First-principles data

We ran r²SCAN on Zr₄H₅ [P-42m] and found that its crystallographic density Dx is 5.76 g/cc, its ΔE vs. competing phases is 10 meV atom⁻¹, its cohesive energy Ec is 4.35 eV/atom and its DOS at EF is 0.43 per eV per atom.